Calculated properties

formula  symmetry  system  expt.  method  remark  result
monoclinic PdCuZn₄  C2/m  -  -  r2SCAN+D3(BJ)-ATM  -  mean atomic volume 13.3 Å3/atom
tetragonal SrMgHgN₂  I4mm  -  -  DFT (PBEsol)  -  E_f -0.23 eV per atom
Cs2Rb6Te3Se  Fmm2  -  -  HSE06 hybrid DFT  -  mean atomic volume 51.9 Å3/atom
tetragonal CaAl₂Te₄  P4/nbm  +1% (001) biaxial strain  -  DFT (PBEsol)  -  minimum optical phonon frequency ω_min at the Γ point (imaginary modes negative) 47.99 1/cm
trigonal RaPbWO₆  P312  -  -  DFT-LDA  doubtful  directional harmonic mean hole mass ⟨1/m_h*⟩⁻¹ 1.949 m₀
rhombohedral Ba₂BiI  R3̄m  -  -  DFT (PBEsol)  without LO-TO splitting  highest phonon wavenumber at q = 0 (without LO–TO splitting) 102 1/cm
trigonal AlB₅N₆  P3m1  +2.25% (0001) biaxial strain  -  PET-OMAD-S (machine-learned potential)  -  energy difference ΔE with respect to the unstrained lattice 16.72 meV atom⁻¹; average in-plane stress (tensile positive) 17.18 GPa
monoclinic Sc₂AlN₃  C2/c  -  -  HSE06 hybrid DFT  -  density ρ 4.244 g/cm^3; average nearest-neighbor distance 2.125 Å; cell length a 5.315 Å; unit-cell parameter b 9.293 Å; unit cell dimension c 5.317 Å; lattice parameter β (conventional cell) 108.7 deg
rhombohedral Sc₄Ir₃  R3̄m  -  -  DFT (PBEsol)  -  bulk modulus B_0 139 GPa
rhombohedral Ga₄BP₅  R3m  -  -  r2SCAN+D3(BJ)-ATM  -  effective mass of electrons 0.24 m₀
monoclinic SrBi₂O₄  C2/m  -1.5% (100) biaxial strain  -  rVV10  -  calculated bandgap energy 2.36 eV
hexagonal strontium oxide  P6₃/mmc  from an initial WZ structure  SrO (NaCl type, Fm-3m): band gap 6.0 eV (approximate)  HSE06 hybrid DFT  -  calculated bandgap energy 4.01 eV
NbAsO5  P4/n  -  -  RS-DDH  -  calculated bandgap energy 5.56 eV
PdSb2  Pnnm  -  -  revTPSS  -  density of states within about 0.2 eV of the Fermi energy 0.381 states/eV per atom
orthorhombic Rb₂CuAuO₄  Amm2  -  -  PBEsol+DMFT  -  largest lasting magnetic moment of any d shell in the paramagnetic regime 0.022 μ_B; largest instantaneous d-shell magnetic moment 0.828 μ_B
trigonal SnCdS₂  P3m1  lattice parameters set to SnHgS₂ values  -  rSCAN  -  density of states within about 0.2 eV of the Fermi energy 0.246 states/eV per atom